Simulation summary

[ωB97X-D3(BJ)] transition state of the gas-phase protolysis MoOCl4 + (CH3)2NNH2 → MoO(CH3N(CH3)NH)Cl3 + HCl, singlet-state reaction: Mo-Cl distance (breaking bond) = 2.81 Å, Mayer bond order (MBO) of the Mo–Cl bond being broken = 0.44, H-N distance (breaking bond) = 1.32 Å, Mayer bond order (MBO) of the H–N bond being broken = 0.33, r(Mo–N) for the bond being formed = 2.07 Å, Mayer's bond order for the nascent molybdenum-nitrogen bond = 1.25
[PBE0-D3(BJ)] gaseous Hf(NH2)(OMe)3: magnitude of the dipole moment = 0.33 D, energy of the highest occupied molecular orbital = -6.78 eV, calculated E_LUMO − E_HOMO = 6.45 eV, zero-point energy (ZPE) = 388.9 kJ/mol, standard molar entropy at 298 K = 527 J/(mol K), harmonic wavenumber of the strongest infrared band = 1224 1/cm
[LAK on r2SCAN geometries] a-InGaZnO4 (cooling rate 3 K/ps), O atom (bonded to 3 In and 1 Ga at 1.87 to 2.40 Å), quenched structure 1, no defects (remark: such values missed their lab check; a learned potential made the glass; the sign means little, as η is near 1): electric quadrupole coupling constant C_Q of the O-17 nucleus = 1.93 MHz
[LAK on r2SCAN geometries] non-crystalline In–Ga–Zn oxide with [In]:[Ga]:[Zn] = 1:3:6, In atom (bonded to 5 O; 3.35 Å from the defect) at an O vacancy holding one H (charge -1; as H on metal; the missing O was bonded to 1 In, 1 Ga and 1 Zn; nearest metals Ga at 2.1 Å, Zn at 2.3 Å, Zn at 3.1 Å, In at 3.4 Å and Zn at 3.5 Å) (remark: such values missed their lab check, which had only other elements; a learned potential made the glass; it may ionize in a larger cell; metals trap two of the electrons, and in HSE06 such forms are almost never as stable as charge +1): QCC C_Q for In-115 = 257 MHz
[CCSD(T)//PBE0-D3(BJ)] gas-phase reaction Zr(NMe2)3 → Zr(NMe2)2 + NMe2 (remark: not checked against measurements; a ground state's spin is unsure): ΔH_diss(298 K) of the bond = 377.3 kJ/mol
[r2SCAN] the coincidence interface of Al3Sc(111) with Ta-terminated WC-type TaN(0001), matched at 1:4 surface cells, rotated by 0°, TaN strained by -1.6% and -1.6% (remark: this method missed its lab check; an idealized interface): work of adhesion of the interface = 4.36 J/m2
[ωB97M-V with measured sublimation enthalpies and rev-vdW-DF2's formation energy of the solid] reaction 3 Ir(CH2CHCH2)(CO)3(g) + 5 SiH3CH3(g) → Ir3Si5(s) + 3 CH3CHCH2(g) + 5/2 C2H4(g) + 9 CO(g) + 17/2 H2(g) (remark: this method missed its lab check): 298 K reaction enthalpy = 0.50 eV
[r2SCAN] non-crystalline In–Ga–Zn oxide with [In]:[Ga]:[Zn] = 4:2:3, Ga atom (bonded to 5 O; 3.87 Å from the defect) at an O vacancy holding two H (charge 0; as two H on metals; the missing O was bonded to 3 In and 1 Zn; nearest metals Zn at 2.1 Å, In at 2.2 Å, In at 2.3 Å, In at 2.5 Å and Zn at 3.1 Å) (remark: such values missed their lab check; a learned potential made the glass): ⁷¹Ga QCC (C_Q) = 8.6 MHz, asymmetry parameter η of the electric field gradient tensor = 0.67
[PBEsol ΔSCF on r2SCAN+rVV10 geometries] SiO2 (amorphous, 4.1 surface OH per nm²), C atom (in C3H7ClSi; bonded to 2 H, C and Si) of the adsorbed product of the step O-H* + O-Si(nPr)Cl2* → (O)2Si(nPr)Cl* + HCl (earlier: Si(nPr)Cl3 binds at O-H and loses Cl as HCl), coverage = 0.69/nm2 (remark: not checked against measurements; one small patch, and a learned potential made the glass; the surface is metastable, as it has a lower form; the product may have lower forms): core-level C 1s binding-energy shift (relative to C bonded to 2 H, C and Si in gaseous Si(nPr)Cl3) = -0.43 eV
[a collision-limit estimate on PBE0-D3(BJ)] gas-phase reaction YBr2 → YBr + Br (remark: not checked against measurements): log10 of an upper bound on the high-pressure rate constant in s⁻¹ at 200 °C = -32.6, log10 of an upper bound on the high-pressure rate constant in s⁻¹ at 300 °C = -24.3, log10 of an upper bound on the high-pressure rate constant in s⁻¹ at 400 °C = -18.5
[RPBE//rev-vdW-DF2] Al adatom overlayer on Ni(111), periodic surface cell of 0.85 square nanometres (remark: not checked against measurements; at best metastable in rev-vdW-DF2; lies above a mixture of thinner and denser layers in rev-vdW-DF2): E_form per adsorbate (mean, 16.5 nm⁻², μ_Al = bulk Al) = -0.39 eV
[PBE0-D3(BJ)//ωB97X-D3(BJ)] the gas-phase dissociative electron attachment e⁻ + SnH2I2 → SnHI2⁻ + H (remark: not checked against measurements): thermochemical threshold E_th(0 K) = -0.50 eV